First-principles data

Crystal	Symmetry	Functional	Remark	Enthalpy of formation [eV per atom]
CsRbLiCdF6	F-43m, #216	SevenNet-0 (machine-learned potential)	-	-2.34
LiAg2PSe4	I-42m, #121	r²SCAN	-	-0.39
SrCu4Ga4	I4/m, #87	r²SCAN	-	-0.19
Sc3Pt3CuGe2	P-62m, #189	PET-MAD-S 1.6 (machine-learned potential)	-	-1.07
WMoSe2Te2	Cm, #8	LDA	doubtful: it includes the strain energy of another functional's geometry	-0.42
Ag2TeI6	P-31m	rVV10	-	-0.50
CuSnO3	Pmma, #51	MACE-MPA-0 (machine-learned potential)	doubtful: it includes the strain energy of another functional's geometry	-1.14
Sr2Ca2Bi2S	I4/mmm, #139	r²SCAN+SOC	doubtful: it includes the strain energy of another functional's geometry	-1.48
Au5Ag2	C2/c, #15	MACE-MPA-0 (machine-learned potential)	-	-0.03
HfZr2Pt2Se10	C2/m	rev-vdW-DF2	-	-0.94
Y2RuF2	I4/mmm, #139	PBEsol	-	-2.27
Rb2KTa3O9	P3m1, #156	LDA	-	-3.02
BiInO3	Pnma, #62	r²SCAN-L	doubtful: it includes the strain energy of another functional's geometry	-1.54
ZrTiSe2Te2	Pm, #6	vdW-DF2	doubtful: it includes the strain energy of another functional's geometry	-0.92
Hg3SSe2	Cc, #9	LDA	doubtful: it includes the strain energy of another functional's geometry	-0.21
In5PAs2Sb2	Imm2, #44	rev-vdW-DF2	-	-0.12
Ga4NP2As	Cm	PBEsol	-	-0.29
Sn2PbSi3C4Ge2	P1, #1	r²SCAN	-	0.60
Sn3Ge2Si7	Cm, #8	r²SCAN	-	0.11
CsK4CuBi2	R-3m, #166	r²SCAN	-	-0.43
Pt3Ti2NiAl9	R3, #146	LAK	doubtful: it includes the strain energy of another functional's geometry	-0.55
Sr2PtNiO6	R-3	r²SCAN	-	-1.71
Bi4Ge3O12	I-43d	MACE-MPA-0 (machine-learned potential)	-	-1.67
Zr4Co3RuSi4	P-1, #2	r²SCAN+rVV10	-	-0.82